First-principles data

La2O (R-3m), (0001) slab
functional: r²SCAN
remark: on (0001), with the saddle 0.34 eV below the gas
Ea(NH3(g) dissociative adsorption, r2SCAN): 0.00 eV

C40 NbSi2, (11-21) slab
functional: r²SCAN
remark: on (11−21), with the saddle 0.10 eV below the gas
Ea(NH3(g) dissociative adsorption, r2SCAN): 0.00 eV

VNb3S6 (P6_322), (0001) slab
functional: r²SCAN
remark: on (0001), with the saddle 0.48 eV below the gas
Ea(NH3(g) dissociative adsorption, r2SCAN): 0.00 eV

ZrIn3 (I4/mmm), (001) surface
functional: r²SCAN
remark: on the ZrIn side of (001), N next to Zr, H to In and Zr
Ea(NH3(g) dissociative adsorption, r2SCAN): 0.44 eV
r2SCAN NH3* dissociation barrier: 1.52 eV
r2SCAN transition-state energy for NH3 dissociation: 0.444 eV

Ti4TaC4 (I4/m), (001) surface
functional: r²SCAN
remark: on (001), with the saddle 0.16 eV below the gas
Ea(NH3(g) dissociative adsorption, r2SCAN): 0.00 eV

Cd5Sr6 (I4/mmm), (001) slab
functional: r²SCAN
remark: on (001), next to Sr
Ea(NH3(g) dissociative adsorption, r2SCAN): 0.38 eV
r2SCAN NH3* dissociation barrier: 1.00 eV
r2SCAN transition-state energy for NH3 dissociation: 0.377 eV

FeSr3N3 (P6_3/m), (0001) slab
functional: r²SCAN
remark: on (0001), with the saddle 0.54 eV below the gas
Ea(NH3(g) dissociative adsorption, r2SCAN): 0.00 eV

Eu2Si (Pnma), (001) surface
functional: r²SCAN
remark: on (001), with the saddle 0.13 eV below the gas
Ea(NH3(g) dissociative adsorption, r2SCAN): 0.00 eV

Eu3Ge5 (P-62m), (10-10) slab
functional: r²SCAN
remark: on the EuGe side of (10−10), with the saddle 0.09 eV below the gas
Ea(NH3(g) dissociative adsorption, r2SCAN): 0.00 eV

spinel Cr2ZnO4, (111) slab
functional: r²SCAN
remark: on (111), with the saddle 1.69 eV below the gas
Ea(NH3(g) dissociative adsorption, r2SCAN): 0.00 eV

AlFe8TaZr2 (R3m), (0001) slab
functional: r²SCAN
remark: on the Fe side of (0001), with the saddle 0.08 eV below the gas
Ea(NH3(g) dissociative adsorption, r2SCAN): 0.00 eV

AlNbTi2 (Cmcm), (110) slab
functional: r²SCAN
remark: on (110), with the saddle 0.54 eV below the gas
Ea(NH3(g) dissociative adsorption, r2SCAN): 0.00 eV

Ni4Y3P4 (Immm), (100) slab
functional: r²SCAN
remark: on (100), N next to Y, H to P and Y
Ea(NH3(g) dissociative adsorption, r2SCAN): 0.27 eV
r2SCAN NH3* dissociation barrier: 1.31 eV
r2SCAN transition-state energy for NH3 dissociation: 0.27 eV

antiperovskite PbSr3O, (211) slab
functional: the study of a molecule's splitting in DFT (r²SCAN, on a path from the gas that only a learned potential relaxed)
remark: on (211)
Ea(NH3(g) dissociative adsorption, r2SCAN): 0.00 eV

Ti4InN3 (P6_3/mmc), (0001) slab
functional: r²SCAN
remark: on (0001), N next to In and Ti, H to Ti
Ea(NH3(g) dissociative adsorption, r2SCAN): 0.49 eV
r2SCAN NH3* dissociation barrier: 0.99 eV
r2SCAN transition-state energy for NH3 dissociation: 0.486 eV
dissociative chemisorption energy of NH3 with fragments on neighbouring sites at the r²SCAN level: -1.17 eV

Hf6Co23 (Fm-3m), (110) surface
functional: r²SCAN
remark: on the Hf2Co11 side of (110), with the saddle 0.67 eV below the gas
Ea(NH3(g) dissociative adsorption, r2SCAN): 0.00 eV

Hf4BN2 (Cmcm), (130) surface
functional: r²SCAN
remark: on (130), with the saddle 0.57 eV below the gas
Ea(NH3(g) dissociative adsorption, r2SCAN): 0.00 eV

InSc3S (Pnma), (101) slab
functional: r²SCAN
remark: on (101), with the saddle 0.47 eV below the gas
Ea(NH3(g) dissociative adsorption, r2SCAN): 0.00 eV

Zr5BN4 (I4/m), (001) surface
functional: r²SCAN
remark: on (001), with the saddle 0.07 eV below the gas
Ea(NH3(g) dissociative adsorption, r2SCAN): 0.00 eV

TlY3 (Pm-3m), (111) slab
functional: r²SCAN
remark: on (111), with the saddle 0.31 eV below the gas
Ea(NH3(g) dissociative adsorption, r2SCAN): 0.00 eV

MnMoZr (Imma), (103) slab
functional: r²SCAN
remark: on (103), with the saddle 0.21 eV below the gas
Ea(NH3(g) dissociative adsorption, r2SCAN): 0.00 eV

Ti2Hf2N3 (C2/m), (31-1) slab
functional: r²SCAN
remark: on (31−1), with the saddle 0.16 eV below the gas
Ea(NH3(g) dissociative adsorption, r2SCAN): 0.00 eV